formula, space group, system, functional, remark, result, expt.
KMnCl3, P4/mbm, -, r2SCAN+rVV10, not the ground state; doubtful: it includes the strain energy of another functional's geometry, heat of formation -1.93 eV per atom, "KMnCl3 (phase not stated): formation enthalpy = -223.4 kcal/mol (298 K, solution calorimetry)"
CaMgS2O8, P-3m1, "Au substituting for Mg, 1 in 6", MACE-MPA-0+D3(BJ) (machine-learned potential), -, substitutional energy 7.74 eV, -